Computed values

LaCu3Al2 in P6/mmm by PET-MAD-S 1.6 (machine-learned potential) => C44 62.94 GPa, Poisson's ratio (Voigt–Reuss–Hill average) 0.293, polycrystalline longitudinal sound velocity 4.949 km s⁻¹, transverse wave speed c$_T$ in a polycrystalline solid 2.677 km s⁻¹, Debye temperature (elastic) 348.6 K
Li$_2$MgCdAs$_2$ in P$\bar{4}$m2, no. 115 by MACE-MPA-0+D3(BJ) (machine-learned potential) => C44 33.50 GPa, Poisson's ratio (Voigt–Reuss–Hill average) 0.277, polycrystalline longitudinal sound velocity 4.859 km s⁻¹, transverse wave speed c$_T$ in a polycrystalline solid 2.700 km s⁻¹, Debye temperature (elastic) 331.7 K
MnFe$_5$Pd$_2$ in I4/mmm, no. 139 by PET-OMat-S (machine-learned potential) => C44 61.53 GPa, Poisson's ratio (Voigt–Reuss–Hill average) 0.357, polycrystalline longitudinal sound velocity 3.757 km s⁻¹, transverse wave speed c$_T$ in a polycrystalline solid 1.771 km s⁻¹, Debye temperature (elastic) 252.2 K
Mg$_4$RhPd$_2$Ag in R$\bar{3}$m, no. 166 by SevenNet-0 (machine-learned potential) => C44 19.97 GPa, Poisson's ratio (Voigt–Reuss–Hill average) 0.383, polycrystalline longitudinal sound velocity 4.332 km s⁻¹, transverse wave speed c$_T$ in a polycrystalline solid 1.884 km s⁻¹, Debye temperature (elastic) 248.8 K
Ti$_2$Sn in P6$_3$/mmc, no. 194 by MACE-MPA-0 (machine-learned potential) => C44 54.21 GPa, Poisson's ratio (Voigt–Reuss–Hill average) 0.294, polycrystalline longitudinal sound velocity 5.873 km s⁻¹, transverse wave speed c$_T$ in a polycrystalline solid 3.170 km s⁻¹, Debye temperature (elastic) 400.6 K
BaAu$_3$Cu$_2$ in P6/mmm, no. 191, constrained to the BaPt$_3$Cu$_2$ lattice by MACE-MPA-0 (machine-learned potential) => C44 45.27 GPa, Poisson's ratio (Voigt–Reuss–Hill average) 0.350, polycrystalline longitudinal sound velocity 3.770 km s⁻¹, transverse wave speed c$_T$ in a polycrystalline solid 1.811 km s⁻¹, Debye temperature (elastic) 229.0 K
Mo$_3$Co$_3$Cu in R3m, no. 160 by EAM (force field) => C44 40.64 GPa, Poisson's ratio (Voigt–Reuss–Hill average) 0.385, polycrystalline longitudinal sound velocity 4.359 km s⁻¹, transverse wave speed c$_T$ in a polycrystalline solid 1.884 km s⁻¹, Debye temperature (elastic) 263.6 K
La4NiAg2Ga in R-3m by SevenNet-l3i5 (machine-learned potential) => C44 11.46 GPa, Poisson's ratio (Voigt–Reuss–Hill average) 0.429, polycrystalline longitudinal sound velocity 2.906 km s⁻¹, transverse wave speed c$_T$ in a polycrystalline solid 1.024 km s⁻¹, Debye temperature (elastic) 116.5 K
Ru$_2$NiGa$_2$ in I4mm, no. 107 by MACE-MPA-0 (machine-learned potential) => C44 96.65 GPa, Poisson's ratio (Voigt–Reuss–Hill average) 0.341, polycrystalline longitudinal sound velocity 5.346 km s⁻¹, transverse wave speed c$_T$ in a polycrystalline solid 2.628 km s⁻¹, Debye temperature (elastic) 371.0 K
RhIn2 in Fm-3m by DFT-PBEsol => C44 31.74 GPa, Poisson's ratio (Voigt–Reuss–Hill average) 0.367, polycrystalline longitudinal sound velocity 4.114 km s⁻¹, transverse wave speed c$_T$ in a polycrystalline solid 1.884 km s⁻¹, Debye temperature (elastic) 230.2 K
LaCuGa in P6$_3$/mmc, no. 194 by PET-OMAD-S (machine-learned potential) => C44 17.45 GPa, Poisson's ratio (Voigt–Reuss–Hill average) 0.348, polycrystalline longitudinal sound velocity 3.591 km s⁻¹, transverse wave speed c$_T$ in a polycrystalline solid 1.732 km s⁻¹, Debye temperature (elastic) 210.8 K
CoFe$_3$Ni$_4$ in P4/mmm, no. 123 by EAM (force field) => C44 106.5 GPa, Poisson's ratio (Voigt–Reuss–Hill average) 0.325, polycrystalline longitudinal sound velocity 5.172 km s⁻¹, transverse wave speed c$_T$ in a polycrystalline solid 2.636 km s⁻¹, Debye temperature (elastic) 392.6 K
In$_4$PSb$_3$ in I$\bar{4}$2m, no. 121 by PET-OMAD-S (machine-learned potential) => C44 28.43 GPa, Poisson's ratio (Voigt–Reuss–Hill average) 0.306, estimated Vickers hardness (empirical correlation) 3.173 GPa, polycrystalline longitudinal sound velocity 3.679 km s⁻¹, transverse wave speed c$_T$ in a polycrystalline solid 1.946 km s⁻¹, Debye temperature (elastic) 204.0 K
Hf$_4$CuNi$_3$Ge$_8$ in I$\bar{4}$2m, no. 121 by PET-OMat-S (machine-learned potential) => C44 85.72 GPa, Poisson's ratio (Voigt–Reuss–Hill average) 0.277, polycrystalline longitudinal sound velocity 4.668 km s⁻¹, transverse wave speed c$_T$ in a polycrystalline solid 2.593 km s⁻¹, Debye temperature (elastic) 340.5 K
Ti2CoNiSi2 in R3m by PET-OMat-S (machine-learned potential) => C44 23.85 GPa, Poisson's ratio (Voigt–Reuss–Hill average) 0.368, polycrystalline longitudinal sound velocity 6.216 km s⁻¹, transverse wave speed c$_T$ in a polycrystalline solid 2.839 km s⁻¹, Debye temperature (elastic) 388.4 K
AgTl$_5$ in P4/mmm, no. 123 by PET-OMAD-S (machine-learned potential) => C44 10.19 GPa, Poisson's ratio (Voigt–Reuss–Hill average) 0.415, polycrystalline longitudinal sound velocity 1.998 km s⁻¹, transverse wave speed c$_T$ in a polycrystalline solid 0.760 km s⁻¹, Debye temperature (elastic) 86.44 K
Mg$_3$Hg$_5$S$_8$ in R3m, no. 160 by MACE-MPA-0 (machine-learned potential) => C44 13.76 GPa, Poisson's ratio (Voigt–Reuss–Hill average) 0.358, polycrystalline longitudinal sound velocity 3.680 km s⁻¹, transverse wave speed c$_T$ in a polycrystalline solid 1.732 km s⁻¹, Debye temperature (elastic) 196.7 K
Ga$_6$P$_2$AsSb$_3$ in P3m1, no. 156 by DFT (r2SCAN) => C44 32.39 GPa, Poisson's ratio (Voigt–Reuss–Hill average) 0.238, estimated Vickers hardness (empirical correlation) 6.044 GPa, polycrystalline longitudinal sound velocity 4.771 km s⁻¹, transverse wave speed c$_T$ in a polycrystalline solid 2.798 km s⁻¹, Debye temperature (elastic) 316.2 K
ZnY2SnN4 in I-42m by SevenNet-0 (machine-learned potential) => C44 46.20 GPa, Poisson's ratio (Voigt–Reuss–Hill average) 0.358, polycrystalline longitudinal sound velocity 5.431 km s⁻¹, transverse wave speed c$_T$ in a polycrystalline solid 2.556 km s⁻¹, Debye temperature (elastic) 337.2 K
strontium hexafluorogermanate in R$\bar{3}$, no. 148 by SevenNet-0 (machine-learned potential) => C44 24.60 GPa, Poisson's ratio (Voigt–Reuss–Hill average) 0.003, polycrystalline longitudinal sound velocity 2.848 km s⁻¹, transverse wave speed c$_T$ in a polycrystalline solid 2.011 km s⁻¹, Debye temperature (elastic) 250.8 K
Co$_2$MgSi in Fm$\bar{3}$m, no. 225 by DFT-PBEsol => C44 112.0 GPa, Poisson's ratio (Voigt–Reuss–Hill average) 0.276, polycrystalline longitudinal sound velocity 7.045 km s⁻¹, transverse wave speed c$_T$ in a polycrystalline solid 3.921 km s⁻¹, Debye temperature (elastic) 580.8 K
Hf$_2$WPt in P4/mmm, no. 123 by PET-OMAD-S (machine-learned potential) => C44 73.72 GPa, Poisson's ratio (Voigt–Reuss–Hill average) 0.342, polycrystalline longitudinal sound velocity 3.904 km s⁻¹, transverse wave speed c$_T$ in a polycrystalline solid 1.912 km s⁻¹, Debye temperature (elastic) 244.9 K
CaLi$_4$P$_2$ in R$\bar{3}$m, no. 166 by PET-MAD-S 1.6 (machine-learned potential) => C44 31.39 GPa, Poisson's ratio (Voigt–Reuss–Hill average) 0.155, polycrystalline longitudinal sound velocity 7.315 km s⁻¹, transverse wave speed c$_T$ in a polycrystalline solid 4.676 km s⁻¹, Debye temperature (elastic) 599.2 K
Cd$_3$Hg$_3$Se$_5$Te in P3m1, no. 156 by DFT-PBEsol => C44 12.50 GPa, Poisson's ratio (Voigt–Reuss–Hill average) 0.369, polycrystalline longitudinal sound velocity 3.170 km s⁻¹, transverse wave speed c$_T$ in a polycrystalline solid 1.445 km s⁻¹, Debye temperature (elastic) 156.8 K
In$_8$NAs$_4$Sb$_3$ in R3m, no. 160 by PET-OMat-S (machine-learned potential) => C44 17.36 GPa, Poisson's ratio (Voigt–Reuss–Hill average) 0.357, estimated Vickers hardness (empirical correlation) 2.089 GPa, polycrystalline longitudinal sound velocity 3.380 km s⁻¹, transverse wave speed c$_T$ in a polycrystalline solid 1.594 km s⁻¹, Debye temperature (elastic) 171.0 K
Ba$_5$SrLa$_2$Zn$_8$ in I4/mmm, no. 139 by PET-MAD-S 1.6 (machine-learned potential) => C44 17.53 GPa, Poisson's ratio (Voigt–Reuss–Hill average) 0.263, polycrystalline longitudinal sound velocity 3.117 km s⁻¹, transverse wave speed c$_T$ in a polycrystalline solid 1.767 km s⁻¹, Debye temperature (elastic) 186.0 K
Sc$_5$Pt$_4$Ga in P4/mmm, no. 123 by PET-OMat-S (machine-learned potential) => C44 53.66 GPa, Poisson's ratio (Voigt–Reuss–Hill average) 0.344, polycrystalline longitudinal sound velocity 4.197 km s⁻¹, transverse wave speed c$_T$ in a polycrystalline solid 2.045 km s⁻¹, Debye temperature (elastic) 259.7 K
TeP2O6F2 in P-3 by SevenNet-l3i5+D3(BJ) (machine-learned potential) => C44 15.70 GPa, Poisson's ratio (Voigt–Reuss–Hill average) 0.206
BaRu$_2$SiP in I4mm, no. 107 by PET-OMat-S (machine-learned potential) => C44 39.47 GPa, Poisson's ratio (Voigt–Reuss–Hill average) 0.233, polycrystalline longitudinal sound velocity 4.660 km s⁻¹, transverse wave speed c$_T$ in a polycrystalline solid 2.750 km s⁻¹, Debye temperature (elastic) 330.8 K
Cu$_2$TlAlSe$_4$ in I$\bar{4}$2m, no. 121 by SevenNet-0 (machine-learned potential) => C44 21.17 GPa, Poisson's ratio (Voigt–Reuss–Hill average) 0.372, polycrystalline longitudinal sound velocity 3.549 km s⁻¹, transverse wave speed c$_T$ in a polycrystalline solid 1.601 km s⁻¹, Debye temperature (elastic) 184.9 K
YSc$_2$Sb$_3$ in I4/mmm, no. 139 by PET-OMAD-S (machine-learned potential) => C44 21.87 GPa, Poisson's ratio (Voigt–Reuss–Hill average) 0.273, polycrystalline longitudinal sound velocity 4.451 km s⁻¹, transverse wave speed c$_T$ in a polycrystalline solid 2.489 km s⁻¹, Debye temperature (elastic) 278.8 K
Sc$_3$Ni$_2$Ag in P4/mmm, no. 123 by MACE-MPA-0 (machine-learned potential) => C44 40.42 GPa, Poisson's ratio (Voigt–Reuss–Hill average) 0.312, polycrystalline longitudinal sound velocity 5.090 km s⁻¹, transverse wave speed c$_T$ in a polycrystalline solid 2.662 km s⁻¹, Debye temperature (elastic) 342.3 K